Simulation summary

crystal & symmetry & method & atomic volume [A^3/atom] \\
\hline
Nb1 Ta2 & P3̄m1, #164 & revPBE & 18.5 \\